With TPSS, we obtain for a neutral N interstitial in Sc4Ir7Si6 (Im-3m) (34-atom cell) a N(E) within ~0.4 eV of E_F of 0.394 states/eV per atom. Calculations on neutral V_Zr in hafnium zirconium selenide (Hf2ZrSe6) (P-3m1) (36-atom cell) with PBE+D3(BJ) (remark: doubtful: the moment doesn't fit the electron count, so bands are partly filled on this k-mesh) yield a total spin moment per cell of 0.666 μB and a maximum local spin moment of 0.059 μB. Calculations on substitutional vanadium on the titanium site in HfTi2CN2 (I4/mmm) (1 in 10) with r2SCAN yield a N(E) within ~0.4 eV of E_F of 0.340 states/eV per atom, a spin polarization P close to the Fermi level of 0.49 %, a total spin moment per cell of 1.395 μB and a maximum local spin moment of 1.695 μB. With PBE, we obtain for the (001) surface plane of hafnium tantalum carbide (HfTa2C3) (Immm) (4.8 Å film) a N(E) within ~0.2 eV of E_F of 0.668 states/eV per atom. With r2SCAN+rVV10, we obtain for intermetallic Y3NiPd2Al3 (P-6) an enthalpy of formation of -0.80 eV atom⁻¹. With LDA, we obtain for Se_Sb (site 2 of 2) in Ga2AsSb (R3m) (1 in 8) a N(E) within ~0.4 eV of E_F of 0.125 states/eV per atom. Calculations on neutral Co_Si in cobalt zirconium silicide (Co2ZrSi2) (I4/mmm) (25-atom cell, from the pure elements) with MACE-MPA-0 (machine-learned potential) yield an E_f of 2.05 eV. Calculations on MoTe2 (P21/m) with rev-vdW-DF2 yield a N(E) within ~0.4 eV of E_F of 0.350 states/eV per atom. Calculations on neutral V_Cs in cubic perovskite CaCsF3 (35-atom cell) with PBEsol yield a computed largest energy gap near the Fermi level of 7.092 eV and a computed occupied-unoccupied gap of 0.000 eV. Calculations on GaInTeS (R3m) with PBE+D3(BJ) yield a cell length a of 4.009 Å, a c-axis lattice parameter of 23.99 Å, a density ρ of 5.136 g/cm3, a mean distance to the closest neighbouring atom of 2.591 Å, a mean S–neighbor distance (3 nearest neighbors) of 2.477 Å and a mean Te–neighbor distance (3 nearest neighbors) of 2.788 Å. Calculations on magnesium zinc oxide (Mg2ZnO3) (Immm) with PBEsol0 yield a computed E_gap of 5.12 eV. Calculations on intermetallic YTh3 (Pm-3m) with PBEsol yield a volume of 30.6 Å³ per atom.